Simulation summary

Q: What does SevenNet-0 (machine-learned potential) give for orthorhombic intermetallic Ni5Ga3 (Cmmm, orthorhombic)?
A: The energy of formation is -0.37 eV per atom.

Q: What does HSE06 give for cubic Pb7SnTe8 (lead tin telluride) (Fm-3m, cubic)?
A: The calculated band gap is 0.78 eV.

Q: What does LDA give for monoclinic intermetallic Os2Ir (C2/m, monoclinic) (keeping the Fe2Ir lattice) (remark: doubtful: a control may not isolate what it is meant to, or may not be quite as described)?
A: The density of states within about 0.2 eV of the Fermi level is 0.694 states/eV per atom.

Q: What does HSE06 give for Sn3Pb3S2Te4 (Pm) (+0.5% uniaxial strain along [100])?
A: The calculated band gap is 0.30 eV.